Computed values

Within v2-sregTM, tetragonal Mo8Ta (I4/mmm) (+1.5% shear, axes [001] and [100]) is found to have a density of states within about 0.2 eV of the Fermi level of 0.516 states/eV per atom.